Calculated properties

HSE run on diamond cubic Si (space group Fd-3m), Pt on Si's site next to interstitial H, charge 0, spin 1/2, about Cs symmetry, nucleus: Si with 4 Si at 2.33 to 2.36 Å, 3.91 Å from the atom with the most spin, mean of 2 alike (remark: the isotropic part lacks core polarization) finished: principal ²⁹Si hyperfine value (smallest in size) = -9.00 MHz, principal ²⁹Si hyperfine value (middle in size) = -10.2 MHz, principal ²⁹Si hyperfine value (largest in size) = -21.8 MHz
HSE run on quartz (SiO2) (space group P3221), Ir substitutional on Si, charge 0, spin 3/2, about C1 symmetry, nucleus: Si with 4 O at 1.61 to 1.62 Å, 3.19 Å from the atom with the most spin (remark: the isotropic part lacks core polarization) finished: principal ²⁹Si hyperfine value (smallest in size) = -2.11 MHz, principal ²⁹Si hyperfine value (middle in size) = -2.54 MHz, principal ²⁹Si hyperfine value (largest in size) = -4.59 MHz
HSE run on zircon-type HfSiO4, pair made of a missing O atom and a missing O atom, charge +1, spin 1/2, about C2v symmetry, nucleus: Si with 2 O at 1.66 Å, with the most spin (remark: the isotropic part lacks core polarization) finished: principal ²⁹Si hyperfine value (smallest in size) = -23.1 MHz, principal ²⁹Si hyperfine value (middle in size) = 88.8 MHz, principal ²⁹Si hyperfine value (largest in size) = 98.3 MHz
HSE run on Si2N2O (space group Cmc21), interstitial H, charge 0, spin 1/2, about Cs symmetry, nucleus: Si with 1 O at 1.62 Å and 3 N at 1.72 to 1.73 Å, 3.32 Å from the atom with the most spin, mean of 2 alike (remark: this charge is never the stable one; the isotropic part lacks core polarization) finished: principal ²⁹Si hyperfine value (smallest in size) = 0.06 MHz, principal ²⁹Si hyperfine value (middle in size) = 1.14 MHz, principal ²⁹Si hyperfine value (largest in size) = 1.28 MHz
HSE run on 4H-SiC (space group P63mc), pair made of a B substitutional on C and a B substitutional on Si, 4H polytype, charge -1, spin 1/2, on the hexagonal site of Si and the quasi-cubic site of C, about Cs symmetry, nucleus: Si with 4 C at 1.88 to 1.90 Å, 4.65 Å from the atom with the most spin, mean of 2 alike (remark: the isotropic part lacks core polarization) finished: principal ²⁹Si hyperfine value (smallest in size) = -18.0 MHz, principal ²⁹Si hyperfine value (middle in size) = -18.5 MHz, principal ²⁹Si hyperfine value (largest in size) = -29.8 MHz
HSE run on zinc-blende SiGe (space group F-43m), F in an interstitial position, an ordered alloy, charge 0, spin 1/2, about Cs symmetry, nucleus: Si with 4 Ge at 2.38 to 2.40 Å, 5.51 Å from the atom with the most spin (remark: this charge is never the stable one; the isotropic part lacks core polarization) finished: principal ²⁹Si hyperfine value (smallest in size) = -32.1 MHz, principal ²⁹Si hyperfine value (middle in size) = -32.3 MHz, principal ²⁹Si hyperfine value (largest in size) = -39.9 MHz
HSE run on beta-Si3N4, Fe substitutional on Si, charge 0, spin 2, about Cs symmetry, nucleus: Si with 4 N at 1.73 to 1.74 Å, 3.02 Å from the atom with the most spin (remark: the ground state is unsure; the isotropic part lacks core polarization) finished: principal ²⁹Si hyperfine value (smallest in size) = -1.91 MHz, principal ²⁹Si hyperfine value (middle in size) = -2.27 MHz, principal ²⁹Si hyperfine value (largest in size) = -4.15 MHz
HSE run on α-Al2O3 (space group R-3c), pair made of a Si substitutional on Al and a missing O atom, charge 0, spin 1/2, about C1 symmetry, nucleus: Si with 3 O at 1.78 to 1.93 Å, part of the defect and with the most spin (remark: this charge is never the stable one; the isotropic part lacks core polarization) finished: principal ²⁹Si hyperfine value (smallest in size) = -1688 MHz, principal ²⁹Si hyperfine value (middle in size) = -1690 MHz, principal ²⁹Si hyperfine value (largest in size) = -1731 MHz